Within PBEsol on HSE06 geometries, an O vacancy (charge +2; 5.6 Å into the amorphous Hf0.5Zr0.5O2 from the interface; nearest its centre are Zr at 2.0 Å, O at 2.1 Å and O at 2.1 Å) in a stack of a-Hf0.5Zr0.5O2-coated a-SiO2 (remark: atoms' shifts narrowly missed their lab check; one small model of the interface; includes a wider rearrangement of the stack) is found to have a Zr 3d ΔBE due to the defect (initial state, single atom, r = 2.0 Å from the defect centre) of 0.43 eV, an initial-state O 1s core-level shift (CLS) in binding energy due to the defect for a single atom at 2.1 Å from its centre (lower in value of 2 inequivalent sites there) of 0.37 eV, a defect-induced chemical shift of the oxygen 1s binding energy (initial state, one atom, higher-valued of 2 environments at 2.1 Å from the defect centre) of 0.43 eV, a Zr 3d ΔBE due to the defect (initial state, single atom, r = 2.2 Å from the defect centre) of 0.47 eV, an O 1s ΔBE due to the defect (initial state, single atom, r = 2.5 Å from the defect centre) of 0.31 eV and an O 1s ΔBE due to the defect (initial state, single atom, r = 2.6 Å from the defect centre) of 0.24 eV.